copper dialuminide (I4/mcm), free-standing (100) slab, 1.1 nm thick,, ordered chlorine adsorption at 3.5 atoms/nm² on the upper face of a slab of 11 atomic planes, each side ending in Al initially 1.09 Å from the Al plane beneath, conduction along [001] at 300 K by r²SCAN (remark: not checked against measurements; partly reconstructed from the ideal cut) -> ballistic conductance per unit width for a Fermi level shift of -0.2 eV 12.2 G₀/nm, ballistic conductance per unit width for a Fermi level shift of -0.1 eV 12.3 G₀/nm, ballistic conductance per unit width for a Fermi level shift of +0.1 eV 10.7 G₀/nm, ballistic conductance per unit width for a Fermi level shift of +0.2 eV 10.3 G₀/nm
amorphous In-Zn oxide (In:Zn = 5:1), In atom (bonded to 6 O at 2.07 to 2.42 Å), defect-free, quenched sample 3 by r²SCAN (remark: such values missed their lab check, which had only other elements; a learned potential made the glass) -> ¹¹⁵In quadrupolar coupling constant C_Q 144 MHz, η (EFG) 0.88
amorphous In-Ga-Zn oxide (In:Ga:Zn = 3:2:1), O atom (bonded to 1 In, 1 Ga and 1 Zn; 2.43 Å from the defect) at an O vacancy holding one H (charge -1; as H on metal; the missing O was bonded to 2 In, 1 Ga and 1 Zn; nearest metals Zn at 1.8 Å, Ga at 2.0 Å, In at 2.2 Å, In at 2.6 Å and In at 3.3 Å) by r²SCAN (remark: such values missed their lab check; a learned potential made the glass; it may ionize in a larger cell; metals trap two of the electrons, and in HSE06 such forms are almost never as stable as charge +1; includes a lasting rearrangement of the glass) -> ¹⁷O quadrupolar coupling constant C_Q 3.65 MHz, η (EFG) 0.09
monoclinic hafnia (P21/c), W_Hf-Sr_Hf associate, charge -1, spin 1/2, about C1 symmetry, nucleus: W with 7 O at 1.88 to 2.23 Å, part of the defect and with the most spin by PBEsol on HSE06 geometries (remark: transition-metal guests' couplings missed their lab check; much of the isotropic part may be the PAW potential's error; the PAW potential made test molecules' isotropic parts too large; the orbital term is left out, and may be large; the isotropic part lacks core polarization) -> ¹⁸³W Fermi contact coupling a_iso -115 MHz